DFT results

| Crystal | Space group | System | Method | Remark | Result |
|---|---|---|---|---|---|
| pair of neutral Sc and Pb atoms in vacuum | - | collision treated classically, repulsive wall only, lowest state found, as a function of relative translational energy | scalar-relativistic r2SCAN | not checked against measurements | transport cross-section σ_tr at E = 100 eV 5.00 Å²; transport cross-section σ_tr at E = 300 eV 3.03 Å²; transport cross-section σ_tr at E = 1000 eV 1.63 Å²; transport cross-section σ_tr at E = 3000 eV 0.855 Å² |
| beta-gallium oxide | C2/m | C-for-O substitution complexed with a Mg-for-Ga substitution (CO–MgGa), minimum-energy configuration at every charge state | DD-r2SCAN | the pair may not be bound; the supercell may bias an open shell's anisotropy; not checked against measurements | strain derivative of the defect formation energy, dE_f/dε, for biaxial tension in the (001) plane, q = -2, E_F at the VBM -249 meV/%; linear coefficient of E_f(ε) for uniaxial stress in the [100] direction, ε > 0 in tension, charge state -2, ε_F at the VBM -73 meV/% |
| single Ir atom on freestanding monolayer h-BN with one N vacancy | - | adsorbed state for incidence from below | r2SCAN+rVV10 | - | Bader charge of Ir -1.16 e; Ir magnetic moment (Hirshfeld) 0.00 μ_B; net spin moment 0 μ_B; minimum Ir–B separation 1.96 angstrom |
| α-quartz SiO2 | P3221 | C on Si's site next to Hf on Si's site, charge 0 | r²SCAN | - | Si Bader charge (one atom, 3.2 Å from the defect center) 3.23 e; Si Bader charge (one atom, 3.5 Å from the defect center) 3.22 e; Si Bader charge (one atom, 3.7 Å from the defect center) 3.22 e; Si Bader charge (one atom, 3.8 Å from the defect center) 3.23 e; Si Bader charge (one atom, 4.1 Å from the defect center) 3.22 e; O Bader charge (one atom, 4.1 Å from the defect center) -1.61 e |
| gaseous SOF4 | - | name: thionyl tetrafluoride | binary-encounter-Bethe (BEB) theory on Hartree-Fock orbitals with an ωB97M-V threshold | not checked against measurements | Maxwellian-averaged ionization rate coefficient at an electron temperature of 2 eV 1.2e-17 m³/s; Maxwellian-averaged ionization rate coefficient at an electron temperature of 3 eV 2e-16 m³/s; Maxwellian-averaged ionization rate coefficient at an electron temperature of 5 eV 2.5e-15 m³/s; Maxwellian-averaged ionization rate coefficient at an electron temperature of 10 eV 2.3e-14 m³/s |
| intermediate species in the vapor-phase ligand exchange of RhF₆ with AlCl₃ producing RhClF₅ and AlCl₂F | - | quartet, whose only reacting bonds are the old Rh-F and the new Al-F | PW6B95-D3(BJ)//ωB97X-D3(BJ) | not checked against measurements | enthalpy minus the summed enthalpies of the isolated reactants, all at 298 K -231.2 kJ mol⁻¹ |
| gas-phase dissociation SnCl2(OEt)⁻ → SnCl(OEt)⁻ + Cl | - | - | ωB97M-V//ωB97X-D3(BJ) | not checked against measurements | dissociation energy at 0 K 4.56 eV |
| first transition state in the aqueous cleavage of the Si-N bond of Si(NHSiH3)2F-NHSiH3 (a cluster model of silicon nitride) by NH2OH (by its O) | - | 3 further explicit waters, etchant at 1 mol/L, associative path; at this point: Si-O forms | B3LYP-D4/C-PCM | - | Si-N bond distance (bond to the leaving group) 1.709 angstrom; magnitude of the imaginary frequency ν‡ 61 cm^-1; interatomic distance r(Si-O) for the developing bond 2.618 angstrom; angle between the forming bond and the leaving-group bond 78 deg |
| a-Si₄O₅N₂ | - | reaction Si-N + H2O → Si-OH + H-N of one molecule with one Si-N bond, at one 1.73 Å bond picked as typical, with the attacked Si bonded to 2 O and 2 N, and the leaving N to 3 Si at angles of 131° and 131° to the bond, at the transition state | r2SCAN+rVV10 | a learned potential made the glass; the attacked bond doesn't fully break; a higher saddle may lie on the way | Si···N separation of the attacked centre and the leaving atom 1.89 angstrom; Si(attacked)–O(molecule) distance 1.87 angstrom; distance of the transferred hydrogen atom from the molecule's oxygen atom 1.48 angstrom; internuclear distance r from the migrating H to the leaving-group N 1.11 angstrom |
| pristine TiN (100) facet | - | C atom (bonded to 2 H and 2 C; 3.2 Å above the adsorbate-free surface's top heavy atom) of intact adsorbed butanal, adsorbed at an areal density of 0.86/nm² | r2SCAN ΔSCF on r2SCAN+rVV10 geometries | not checked against measurements; the hole is probably overscreened in this small cell | core-level C 1s binding-energy shift (relative to C bonded to 2 H and 2 C in gaseous butanal, 1.50 and 1.52 Å from its heavy neighbours, after adding the adsorbate-free surface's work function) -3.25 eV; final-state (screening) part of the C 1s shift (relative to C bonded to 2 H and 2 C in gaseous butanal, 1.50 and 1.52 Å from its heavy neighbours, after adding the adsorbate-free surface's work function) -2.02 eV |
| CuAu-I ordered InGaAs2 | P-4m2 | In on As's site, net spin 1 μB at charge +1 and 0 μB at charge 0 | HSE | - | mass-weighted structural difference ΔQ = (Σ m_i ΔR_i²)^½ between charge states +1 and 0 4.84 amu^½ Å; maximum atomic displacement between charge states +1 and 0 0.24 angstrom |
| the aqueous cleavage of the Ge-Si bond of Ge(GeH3)2(OH)-SiH3 (a cluster model of SiGe) by HF | - | 3 further explicit waters, etchant at 1 mol/L, direct path with no adduct | ωB97M-V/SMD//B3LYP-D4 | this method missed its lab check; the change with temperature is unreliable; ωB97M-V's barriers for Ge and SiGe are far above those from measured etch rates | maximum Gibbs energy rise from the reactants or any minimum to a later transition state at 80 °C 160.8 kJ mol⁻¹; log10 of the per-bond transition state theory rate in s⁻¹ at 80 °C in 1 M etchant -10.9 |
| rutile TiO₂ supercell (8 formula units) with 1 Al substituting for Ti and 1 F for O | - | most energetically favorable configuration examined, (101) film epitaxially constrained to the MoO₂ lattice, symmetry P1, ideal rutile parent-cell axes | r2SCAN+rVV10 | not checked against measurements; functionals disagree on how polar it is; for one orientation of the dopants; the cell is polar, so this may be a frozen ferroelectric's response; undoped rutile TiO2 comes out much too soft; includes local shifts around the defects | ionic dipole moment per unit volume from formal charges 8.7 μC/cm2 |
| outward migration of H at the Si-terminated (111) face of C54-phase TiSi₂ | - | axes a < b < c, 1.5 H atoms/nm², from its most stable site up to 2.15 Å deep to that on the surface, no tunneling | r2SCAN+rVV10 + harmonic transition-state theory on rescaled rev-vdW-DF2 geometries and vibrations | not checked against measurements; the clean surface is partly reconstructed; almost no barrier, so only a formal rate | log10 k (k in s⁻¹) at 200 °C 12.9; log10 k (k in s⁻¹) at 300 °C 12.9; log10 k (k in s⁻¹) at 400 °C 12.9 |
| TaAs | I41md | free-standing 0.67 nm thick (112) film, 6 atomic layers, unlike faces with the top one Ta-terminated, 300 K, current along [11-1] | RPBE on rescaled r2SCAN geometries | not checked against measurements; functionals differ widely on its moments | ballistic conductance per width G/W at -0.2 eV relative to the Fermi level 2.65 G₀/nm; ballistic conductance per width G/W at -0.1 eV relative to the Fermi level 2.58 G₀/nm; ballistic conductance per width G/W at +0.1 eV relative to the Fermi level 2.29 G₀/nm; ballistic conductance per width G/W at +0.2 eV relative to the Fermi level 3.13 G₀/nm |
| gas-phase reaction HfBr4 + H2S → HfBr3(SH) + HBr | - | - | CCSD(T)//PBE0-D3(BJ) | not checked against measurements | reaction enthalpy at 298 K 66.3 kJ mol⁻¹ |